Simulation summary

Crystal, System, Method, Remark, Density of states at the Fermi level in cation plane 7 [per eV per cation], Density of states at the Fermi level in cation plane 8 [per eV per cation]
wurtzite Ga0.67Sc0.33N(0001) capacitor with short-circuited W(110) electrodes, "8 cation planes thick, ordered alloy with zigzag chains of the rarer cation, bcc W strained to fit the film, single domain, planes counted from the interface that the polarization points away from", r2SCAN+rVV10, not checked against measurements; an interface reacted, 0.014, 0.069
a shorted capacitor of polar (Pca21) Hf0.5Zr0.5O2 (001) between Ta-ended TaN(111) electrodes, "8 cation planes thick, ordered alloy, rock-salt TaN strained to fit the film, abrupt single-domain model, polarization counted from cubic fluorite, with 1/2 N added for each outermost cation at its top interface, polarized toward the top interface, planes counted from the interface that the polarization points away from", r2SCAN+rVV10, not checked against measurements; an electrode reconstructed; the film became distorted at an interface, 0.031, 0.11
"w-AlN(0001) parallel-plate capacitor (TiC(110) plates, shorted, V = 0)", "8 cation planes thick, rock-salt TiC strained to fit the film, single domain, planes counted from the interface that the polarization points away from", r2SCAN+rVV10, not checked against measurements; an electrode reconstructed; an interface reacted, 0.0044, 0.020
polar Pca2_1 Hf0.5Zr0.5O2(001) slab between the (110) faces of two molybdenum electrodes shorted together, "8 cation planes thick, ordered alloy, bcc Mo strained to fit the film, abrupt single-domain model, polarization counted from cubic fluorite, polarized from bottom to top, with one added O atom between cation planes 2 and 3 from the bottom, one per 79 Å², neutral cell, planes counted from the interface that the polarization points away from", r2SCAN+rVV10, not checked against measurements, 0.0087, 0.17
a shorted capacitor of polar (Pca21) HfO2 (001) between W(110) electrodes, "8 cation planes thick, bcc W strained to fit the film, abrupt single-domain model, polarization counted from cubic fluorite, with 1 O removed for each outermost cation at its top interface, polarized toward the top interface, planes counted from the interface that the polarization points away from", r2SCAN+rVV10, not checked against measurements, 0.050, 0.41